{"compound": "gaseous Si(NMe2)2(NEtMe)", "system": "name: bis(dimethylamido)(ethylmethylamido)silicon", "method": "ωB97M-V//ωB97X-D3(BJ)", "Si 3p AO contribution to the ionized MO (vertical ionization) [%]": 37, "N 2p AO contribution to the ionized MO (vertical ionization) [%]": 28, "Si 3s AO contribution to the ionized MO (vertical ionization) [%]": 18, "C 2p AO contribution to the ionized MO (vertical ionization) [%]": 5, "H 1s AO contribution to the ionized MO (vertical ionization) [%]": 5, "contribution from outside the free atoms' occupied shells to the orbital emptied by vertical ionisation [%]": 4}
{"compound": "gaseous Si(SiMe3)Cl2", "system": "name: dichloro(trimethylsilyl)silicon", "method": "ωB97M-V//ωB97X-D3(BJ)", "Si 3p AO contribution to the ionized MO (vertical ionization) [%]": 59, "Cl 3p AO contribution to the ionized MO (vertical ionization) [%]": 19, "Si 3s AO contribution to the ionized MO (vertical ionization) [%]": 10, "C 2p AO contribution to the ionized MO (vertical ionization) [%]": 5, "contribution from outside the free atoms' occupied shells to the orbital emptied by vertical ionisation [%]": 5, "r_rms of the orbital vacated on vertical ionisation [Å]": 2.0}
{"compound": "gaseous ZnH(SiH3)", "system": "name: hydrido(silyl)zinc", "method": "ωB97M-V//ωB97X-D3(BJ)", "Si 3p AO contribution to the ionized MO (vertical ionization) [%]": 46, "H 1s AO contribution to the ionized MO (vertical ionization) [%]": 40, "Si 3s AO contribution to the ionized MO (vertical ionization) [%]": 4, "contribution from outside the free atoms' occupied shells to the orbital emptied by vertical ionisation [%]": 9, "r_rms of the orbital vacated on vertical ionisation [Å]": 2.0}